With HSE06+D3(BJ), we obtain for a neutral Li interstitial in CaSb2O4 (space group C2/m) (28-atom cell, from the pure elements) (remark: doubtful: it includes the strain energy of another functional's geometry) an E_f of -0.3 eV.

With rev-vdW-DF2, we obtain for neutral Ga on the Sb site (GaSb) in hexagonal Hf3Ti7Ga3Sb3 (space group P-62m) (32-atom host supercell, chemical potentials taken from the elemental phases) (remark: doubtful: it includes the strain energy of another functional's geometry) an E_f of 0.1 eV.

With GGA-PBEsol, we obtain for a neutral S-on-Te antisite (site 1 of 5) in Ge7S2Te5 (space group Cm) (56-atom cell, from the pure elements) an E_f of -0.2 eV.

With r²SCAN, we obtain for neutral In on the Sb site (InSb) (site 1 of 4) in monoclinic In5AlAs2Sb4 (space group Pm) (24-atom host supercell, chemical potentials taken from the elemental phases) (remark: doubtful) an E_f of 1.6 eV.